r2SCAN meta-GGA predicts that Ta2TiSiC4 (P3m1) has an atomic volume of 13 Å^3/atom. DFT (PBEsol) gives Al5GaN5P (R3) an atomic volume of 12 Å^3/atom. r2SCAN meta-GGA gives InK2O4Sc (P2/m) an atomic volume of 14 Å^3/atom. DFT-LDA predicts that La2Pt2In (P4/mbm) has an atomic volume of 23 Å^3/atom. vdW-DF2 gives BrClGeI2Rb2 (Immm) an atomic volume of 41 Å^3/atom. WC gives Au3Y (Pmmn) an atomic volume of 19 Å^3/atom. PET-OMAD-S (machine-learned potential) predicts that Ca2Ga3Ru (P63/mmc) has an atomic volume of 19 Å^3/atom. r2SCAN+D3(BJ) gives O2Sc4Sn3Y2 (I4/mmm) an atomic volume of 21 Å^3/atom.